Q: What does r²SCAN give for Ge4MoReN8 (Pmma)?
A: The polarization-dependent reflectance difference (555 nm) is 5 points.

Q: What does r²SCAN give for covellite CuS (P63/mmc)?
A: The polarization-dependent reflectance difference (555 nm) is 21 points.

Q: What does r²SCAN give for Cu3SiS4 (I-42m)?
A: The polarization-dependent reflectance difference (555 nm) is 1 points.

Task: estimate the r²SCAN result for Cs2LiCu5Se6 (Pmn2_1).
Answer: polarization-dependent reflectance difference (555 nm) 0 points

Task: estimate the r²SCAN result for L21 Co2FeGa.
Answer: polarization-dependent reflectance difference (555 nm) 0 points

Task: estimate the r²SCAN result for Cu3Zn2S5 (R3m).
Answer: polarization-dependent reflectance difference (555 nm) 2 points

Task: estimate the r²SCAN result for Cu12ZnAl2GeS16 (I-42m).
Answer: polarization-dependent reflectance difference (555 nm) 0 points